Calculated properties

Within r2SCAN+rVV10, the etch step (*Si)3Si• + ClF3(g) → (*Si)3SiF + ClF2(g) (the dangling bond taking F from ClF3) on (111) surface of silicon with every outermost atom terminated by a single hydrogen atom (lateral cell size: 1.15 nm²) (remark: not checked against measurements; other bonds change too) is found to have a reaction energy (from the separated reactants to the separated products) of -3.73 eV and a reaction energy (from the separated reactants to the adsorbed products, before desorption) of -3.25 eV.

Within rev-vdW-DF2, CH3C(CH)CH3(ads) → CH3C(C)CH3(ads) + H(ads) on CoAl(110) with mixed Al/Co termination (remark: not checked against measurements) is found to have a reaction energy (each species adsorbed separately) of -0.65 eV.

Within PBE0-D3(BJ) on r2SCAN+rVV10 geometries, the reaction Si-C + H2 → Si-H + H-C of one molecule with one Si-C bond in H-free amorphous silicon oxycarbide with 9 at.% C (Si42C10O64 model) (at one 1.98 Å bond picked for a low transition state and for a low product, with the attacked Si bonded to 3 O and 1 C, and the leaving C to 4 Si at angles of 108°, 108° and 120° to the bond) (remark: the same calculation in r2SCAN+rVV10 missed its lab check on reaction energies; the glass is a bond-switching model) is found to have a reaction energy (from the free gas and the empty glass, negative if favourable) of -1.39 eV.

Within optB88-vdW//r2SCAN+rVV10, the reaction [C5H12O2Si]H* + RuO4 → [C5H12O2Si]ORuO2(OH)* at a full inhibitor layer of trimethoxy(propyl)silane (bound by Si(nPr)(OMe)3 + H* → SiC5H13O2* + CH4O; 2.8 per nm²) on a-SiO2 with an OH site density of 4.1 sites/nm² (1.45 nm² periodic slab model) (remark: not checked against measurements; one patch of a glass that a learned potential made; the slab has a lower form) is found to have a reaction energy (from the separated reactants to the adsorbed products) of -0.97 eV.

the splitting of Mo(PF3)3* into Mo(PF3)2* and PF3* on the Mo3Si(110) surface with silicon as the outermost layer was studied in r2SCAN+rVV10//rev-vdW-DF2 (remark: this method puts whole depositions too far uphill), where its reaction energy (each species adsorbed separately) equals 0.24 eV.

Within HSE06-D3(BJ)//r2SCAN+rVV10, the reaction Si(nPr)Cl3 → Si(nPr)Cl2* + Cl* (Si(nPr)Cl3 = trichloro(propyl)silane) on a-Al2O3 with an OH site density of 7.2 sites/nm² (1.11 nm² periodic slab model) (remark: not checked against measurements; one patch of a glass that a learned potential made; the slab has a lower form) is found to have a reaction energy (from the separated reactants to the adsorbed products) of -0.54 eV.

Within rev-vdW-DF2, the surface reaction CHCHC_ads → CHC_ads + CH_ads over Co(0001) (remark: not checked against measurements) is found to have a reaction energy (each species adsorbed separately) of -0.07 eV.

the reaction CCH2CH2CCCHCHC* + O* → CCHCH2CCCHCHC* + OH* on Ru(0001) was studied in optB88-vdW//rev-vdW-DF2 (remark: not checked against measurements), where its reaction energy (each species adsorbed separately) equals 0.62 eV.

the reaction WCl5* → WCl4* + Cl* on W(110) was studied in r2SCAN+rVV10//rev-vdW-DF2 (remark: this method puts whole depositions too far uphill), where its reaction energy (each species adsorbed separately) equals -0.96 eV.

*PH3 → *PH2 + *H over Rh(211) was studied in optB88-vdW//rev-vdW-DF2 (remark: not checked against measurements), where its reaction energy (each species adsorbed separately) equals -0.88 eV.

Within rev-vdW-DF2//r2SCAN+rVV10, the reaction HfCpCl3 → HfCl3* + C5H5* (HfCpCl3 = trichloro(cyclopentadienyl)hafnium) on clean C54-TiSi2(001) (1.57 nm² periodic slab model) (remark: not checked against measurements; other bonds change too; the slab has a lower form) is found to have a reaction energy (from the separated reactants to the adsorbed products) of -2.95 eV.

Within rev-vdW-DF2, CH3CCH_ad → CH2CCH_ad + H_ad on IrSi (011) (Si-terminated, axes b < a < c) (remark: not checked against measurements) is found to have a reaction energy (each species adsorbed separately) of 0.43 eV.